Computed values

- YRhBi2 in P4/nmm, neutral Rh vacancy, 32-atom cell: r2SCAN+SOC density of states within about 0.4 eV of the Fermi level 0.610 states/eV per atom
- TaPd5Al4 in P4/mmm, (110) surface, 6.3 Å film: DFT-r2SCAN density of states within about 0.2 eV of the Fermi level 0.382 states/eV per atom
- zirconium diselenide (ZrSe₂) in P6₃mc, substitutional Te impurity at the Se site (Te_Se) (site 2 of 2), 1 out of 16: r2SCAN+D3(BJ) lattice constant a 3.805 Å, lattice constant c 12.61 Å, mean distance from the doped site to its 3 nearest neighbours 2.899 Å, change in volume per atom 1.684 %
- GaAl5Sb6 in R3, Sn substituting for Ga, 1 in 4: DFT-PBEsol substitution energy 0.9 eV
- PtAg₅ in P-62m, (10-10) slab, 12.8 Å thick layer: r2SCAN+SOC theoretical band gap 0.0 eV
- MgCuO₂ in P4/mmm: r2SCAN-L volume 9 Å³ per atom
- La₂Rh₃Zn in P6₃/mmc, (10-10) slab, 9.6 Å thick layer: r2SCAN+SOC density of states within about 0.2 eV of the Fermi level 0.661 states/eV per atom
- Sc5Co4Pd in P4/mmm, (110) surface, 8.7 Å film: DFT-r2SCAN mean distance to the nearest neighbour 2.605 Å, distance between the film's outermost nuclei 6.873 Å, shortest distance between two atoms 2.469 Å
- Hf₅CuSb₃ in P6₃/mcm, neutral vacancy on the Hf sublattice (V_Hf) (7-fold site), 36-atom simulation cell, with respect to the elemental phases: DFT-HSE06 (remark: doubtful: it includes the strain energy of another functional's geometry) formation energy 1.6 eV
- RbK₃Au₂Sb₂ in Pm, neutral vacancy on the Rb sublattice (V_Rb), supercell size: 32 atoms: DFT-r2SCAN theoretical widest gap near the Fermi level 1.121 eV, theoretical gap between filled and empty levels 0.000 eV
- calcium oxide (CaO) in P6₃/mmc, (0001) slab, 9.5 Å thick layer: DFT-HSE06 mean distance to the nearest neighbour 2.300 Å, distance between the film's outermost nuclei 7.090 Å, shortest distance between two atoms 2.300 Å
- FePt₃Ni₄ in Immm: EAM (force field) (remark: without LO-TO splitting) highest zone-center phonon 264 cm⁻¹